First-principles data

Task: estimate the r²SCAN result for LaNi<sub>2</sub>Ga<sub>2</sub> in Fddd.
Answer: La 5d partial density of states at the Fermi level per eV per La atom 0.88, La 4f partial density of states at the Fermi level per eV per La atom 0.087, Ni 3d partial density of states at the Fermi level per eV per Ni atom 0.61, Ga 4s partial density of states at the Fermi level per eV per Ga atom 0.043 and Ga 4p partial density of states at the Fermi level per eV per Ga atom 0.49

Task: estimate the r²SCAN result for La<sub>8</sub>IrPd<sub>2</sub> in C2/m.
Answer: La 5d partial density of states at the Fermi level per eV per La atom 0.93, La 4f partial density of states at the Fermi level per eV per La atom 0.097, Ir 5d partial density of states at the Fermi level per eV per Ir atom 0.14 and Pd 4d partial density of states at the Fermi level per eV per Pd atom 0.10

Q: What does r²SCAN give for WRuPt<sub>4</sub> in C2/m?
A: The W 5d partial density of states at the Fermi level per eV per W atom is 0.86, the Ru 4d partial density of states at the Fermi level per eV per Ru atom is 1.71 and the Pt 5d partial density of states at the Fermi level per eV per Pt atom is 0.53.

Q: What does r²SCAN give for Ta<sub>2</sub>V<sub>3</sub>Si in R-3m?
A: The Ta 5d partial density of states at the Fermi level per eV per Ta atom is 0.56, the V 3d partial density of states at the Fermi level per eV per V atom is 0.99 and the Si 3p partial density of states at the Fermi level per eV per Si atom is 0.13.

Q: What does r²SCAN give for Y<sub>5</sub>AgAu<sub>4</sub> in P4/mmm?
A: The Y 4d partial density of states at the Fermi level per eV per Y atom is 0.65, the Ag 4d partial density of states at the Fermi level per eV per Ag atom is 0.051 and the Au 5d partial density of states at the Fermi level per eV per Au atom is 0.075.

Task: estimate the r²SCAN result for ScMgRhGa in F-43m.
Answer: Sc 3d partial density of states at the Fermi level per eV per Sc atom 0.67, Rh 4d partial density of states at the Fermi level per eV per Rh atom 0.53, Ga 4s partial density of states at the Fermi level per eV per Ga atom 0.067 and Ga 4p partial density of states at the Fermi level per eV per Ga atom 0.38

Task: estimate the r²SCAN result for Y<sub>5</sub>ZrIr<sub>6</sub> in Cmmm.
Answer: Y 4d partial density of states at the Fermi level per eV per Y atom 0.17, Zr 4d partial density of states at the Fermi level per eV per Zr atom 0.26 and Ir 5d partial density of states at the Fermi level per eV per Ir atom 0.41

Task: estimate the r²SCAN result for Sc<sub>3</sub>Zr<sub>3</sub>RhTe<sub>2</sub> in P-62m.
Answer: Sc 3d partial density of states at the Fermi level per eV per Sc atom 0.76, Zr 4d partial density of states at the Fermi level per eV per Zr atom 0.90, Rh 4d partial density of states at the Fermi level per eV per Rh atom 0.24, Te 5s partial density of states at the Fermi level per eV per Te atom 0.004 and Te 5p partial density of states at the Fermi level per eV per Te atom 0.060

Q: What does r²SCAN give for Ca<sub>3</sub>Cu<sub>3</sub>Al<sub>8</sub> in C2/m?
A: The Ca 3d partial density of states at the Fermi level per eV per Ca atom is 0.36, the Cu 3d partial density of states at the Fermi level per eV per Cu atom is 0.084 and the Al 3p partial density of states at the Fermi level per eV per Al atom is 0.29.

Task: estimate the r²SCAN result for SrZn<sub>2</sub>Ga in Amm2.
Answer: Sr 4d partial density of states at the Fermi level per eV per Sr atom 0.55, Zn 3d partial density of states at the Fermi level per eV per Zn atom 0.009, Ga 4s partial density of states at the Fermi level per eV per Ga atom 0.038 and Ga 4p partial density of states at the Fermi level per eV per Ga atom 0.37

Q: What does r²SCAN give for Au<sub>8</sub>ZnSn<sub>2</sub> in C2/m?
A: The Au 5d partial density of states at the Fermi level per eV per Au atom is 0.079, the Zn 3d partial density of states at the Fermi level per eV per Zn atom is 0.006, the Sn 5s partial density of states at the Fermi level per eV per Sn atom is 0.096 and the Sn 5p partial density of states at the Fermi level per eV per Sn atom is 0.44.

Task: estimate the r²SCAN result for YHf<sub>4</sub>Ru<sub>5</sub> in P4/mmm.
Answer: Y 4d partial density of states at the Fermi level per eV per Y atom 0.21, Hf 5d partial density of states at the Fermi level per eV per Hf atom 0.14 and Ru 4d partial density of states at the Fermi level per eV per Ru atom 0.17

Q: What does r²SCAN give for MgRhGe in Pnma?
A: The Rh 4d partial density of states at the Fermi level per eV per Rh atom is 0.48, the Ge 4s partial density of states at the Fermi level per eV per Ge atom is 0.047 and the Ge 4p partial density of states at the Fermi level per eV per Ge atom is 0.46.

Q: What does r2SCAN+rVV10 give for Ba2YMnTe5 in Cmc21?
A: The Ba 5d partial density of states at the Fermi level per eV per Ba atom is 0.055, the Y 4d partial density of states at the Fermi level per eV per Y atom is 0.074, the Mn 3d partial density of states at the Fermi level per eV per Mn atom is 0.29, the Te 5s partial density of states at the Fermi level per eV per Te atom is 0.002 and the Te 5p partial density of states at the Fermi level per eV per Te atom is 0.47.

Q: What does r²SCAN give for SrCaLa<sub>2</sub>Rh in P4/mmm?
A: The Sr 4d partial density of states at the Fermi level per eV per Sr atom is 0.70, the Ca 3d partial density of states at the Fermi level per eV per Ca atom is 0.34, the La 5d partial density of states at the Fermi level per eV per La atom is 0.91, the La 4f partial density of states at the Fermi level per eV per La atom is 0.078 and the Rh 4d partial density of states at the Fermi level per eV per Rh atom is 0.15.

Task: estimate the r²SCAN result for Fe<sub>2</sub>PtGa in P4/mmm.
Answer: Fe 3d partial density of states at the Fermi level per eV per Fe atom 0.68, Pt 5d partial density of states at the Fermi level per eV per Pt atom 0.31, Ga 4s partial density of states at the Fermi level per eV per Ga atom 0.031 and Ga 4p partial density of states at the Fermi level per eV per Ga atom 0.29

Task: estimate the r²SCAN result for SmAuSn in P63mc.
Answer: Sm 5d partial density of states at the Fermi level per eV per Sm atom 0.27, Au 5d partial density of states at the Fermi level per eV per Au atom 0.034, Sn 5s partial density of states at the Fermi level per eV per Sn atom 0.003 and Sn 5p partial density of states at the Fermi level per eV per Sn atom 0.073

Q: What does r²SCAN give for Ta<sub>5</sub>Nb<sub>4</sub>Fe in P4/mmm?
A: The Ta 5d partial density of states at the Fermi level per eV per Ta atom is 0.95, the Nb 4d partial density of states at the Fermi level per eV per Nb atom is 1.10 and the Fe 3d partial density of states at the Fermi level per eV per Fe atom is 0.66.

Q: What does r²SCAN give for IrInGa in P-62m?
A: The Ir 5d partial density of states at the Fermi level per eV per Ir atom is 0.40, the In 5s partial density of states at the Fermi level per eV per In atom is 0.056, the In 5p partial density of states at the Fermi level per eV per In atom is 0.23, the Ga 4s partial density of states at the Fermi level per eV per Ga atom is 0.063 and the Ga 4p partial density of states at the Fermi level per eV per Ga atom is 0.26.

Task: estimate the r²SCAN result for Ni3P-type Ta<sub>3</sub>Ge.
Answer: Ta 5d partial density of states at the Fermi level per eV per Ta atom 0.73, Ge 4s partial density of states at the Fermi level per eV per Ge atom 0.010 and Ge 4p partial density of states at the Fermi level per eV per Ge atom 0.084

Task: estimate the r²SCAN result for Ba2Pd3AuGe4 in P-4m2.
Answer: Ba 5d partial density of states at the Fermi level per eV per Ba atom 0.50, Pd 4d partial density of states at the Fermi level per eV per Pd atom 0.28, Au 5d partial density of states at the Fermi level per eV per Au atom 0.16, Ge 4s partial density of states at the Fermi level per eV per Ge atom 0.042 and Ge 4p partial density of states at the Fermi level per eV per Ge atom 0.62

Task: estimate the r²SCAN result for TiCuZn in P4/nmm.
Answer: Ti 3d partial density of states at the Fermi level per eV per Ti atom 0.40, Cu 3d partial density of states at the Fermi level per eV per Cu atom 0.060 and Zn 3d partial density of states at the Fermi level per eV per Zn atom 0.005

Q: What does r²SCAN give for Ti<sub>3</sub>Mn<sub>2</sub>Ru in P4/mmm?
A: The Ti 3d partial density of states at the Fermi level per eV per Ti atom is 0.45, the Mn 3d partial density of states at the Fermi level per eV per Mn atom is 0.79 and the Ru 4d partial density of states at the Fermi level per eV per Ru atom is 0.16.

Q: What does r²SCAN give for Mg<sub>5</sub>Ag<sub>3</sub> in I4/mcm?
A: The Ag 4d partial density of states at the Fermi level per eV per Ag atom is 0.012.